| compound | symmetry | case | method | remark | ΔE_sub [eV] |
|---|---|---|---|---|---|
| As2Sc3Te | P6_3/mmc, no. 194 | point defect Br_{Te}, 1-in-8 replacement | DFT (LDA) | doubtful: it includes the strain energy of another functional's geometry | -0.19 |
| Ca3LiO6Sb | R-3c, no. 167 | point defect Sn_{Sb}, 1-in-4 replacement | DFT (PBEsol) | - | 1.96 |
| Zr6AgIn | Pm-3 | Mg substituting for In, 1 in 4 | vdW-DF2 | doubtful: it includes the strain energy of another functional's geometry | 0.59 |
| tetragonal silver gallium sulfide | - | Ag-site vanadium, 1-in-8 replacement | DFT (r2SCAN) | - | 0.36 |
| CsRbAg2HfSe4 | P2 | Sc substituting for Hf, 1 in 4 | r²SCAN+D3(BJ)-ATM | - | 0.59 |
| rock-salt NbC | Fm-3m | P substituting for C, 1 in 27 | DFT (r2SCAN) | doubtful | 1.40 |
| Ag2MnSnS4 | I-4 | Sb substituting for Sn, 1 in 4 | hybrid DFT (HSE06) | doubtful: it includes the strain energy of another functional's geometry | 1.65 |
| Co3NiSi8 | P4/mmm, no. 123 | point defect Fe_{Co} (site 1 of 2), 1-in-12 replacement | MS-B86bl | doubtful: it includes the strain energy of another functional's geometry | 0.70 |
| K2CoS2 | Ibam | Rb substituting for K, 1 in 12 | r²SCAN+rVV10 | not the ground state; doubtful: it includes the strain energy of another functional's geometry | 0.03 |
| MgYAu2 | P63/mmc | Ag substituting for Mg, 1 in 8 | SCAN+rVV10 | doubtful: it includes the strain energy of another functional's geometry | 1.04 |
| PtN2 | Pa-3 | Sc substituting for Pt, 1 in 8 | hybrid DFT (HSE06) | doubtful: it includes the strain energy of another functional's geometry | -2.08 |
| AuC2Nb4Si | P-6m2, no. 187 | point defect P_{C}, 1-in-8 replacement | DFT (r2SCAN) | - | 0.93 |
| β-diniobium carbide | P-31m, no. 162 | point defect Mg_{Nb}, 1-in-18 replacement | MACE-MPA-0 (machine-learned potential) | - | 1.52 |
| LaScZn2 | P4/mmm, no. 123 | point defect Hf_{La}, 1-in-8 replacement | DFT (r2SCAN) | - | 1.08 |
| germanium disulfide | P4_2/nmc, no. 137 | point defect Bi_{Ge}, 1-in-8 replacement | MACE-MPA-0+D3(BJ) (machine-learned potential) | - | 0.93 |
| CdPSbSn | I2_12_12_1, no. 24 | Sn-site vanadium, 1-in-8 replacement | rMS-RPBEl | doubtful: it includes the strain energy of another functional's geometry | 0.63 |
| Cd2MgS6Zn3 | P3m1, no. 156 | point defect Se_{S} (site 3 of 6), 1-in-24 replacement | hybrid DFT (HSE06) | doubtful: it includes the strain energy of another functional's geometry | 0.22 |
| AuKS3 | C2/c, no. 15 | point defect Sr_{K}, 1-in-6 replacement | optB88-vdW | doubtful: it includes the strain energy of another functional's geometry | -0.50 |
| NiPdSb | F-43m, no. 216 | point defect Si_{Sb}, 1-in-8 replacement | BEEF-vdW | - | 0.54 |
| δ-Al3Pd2 | - | point defect Tl_{Al} (11-fold site), 1-in-27 replacement | PET-OMat-S (machine-learned potential) | - | 1.65 |
| tetragonal yttrium disilicide | - | point defect Lu_{Y}, 1-in-10 replacement | DFT (PBEsol) | - | 0.41 |
| wurtzite magnesium selenide | P6_3mc, no. 186 | point defect Bi_{Se}, 1-in-36 replacement | DFT (LDA) | doubtful: it includes the strain energy of another functional's geometry | 3.86 |
| CoCuTi2 | P4mm, no. 99 | point defect Sc_{Ti} (next to 2 Co, 4 Cu and 8 Ti), 1-in-16 replacement | DFT (r2SCAN) | - | 0.24 |
| Hf2S3Se5Sn2 | P3m1, no. 156 | point defect Bi_{Se} (site 3 of 5), 1-in-15 replacement | DFT (LDA) | doubtful: it includes the strain energy of another functional's geometry | 2.67 |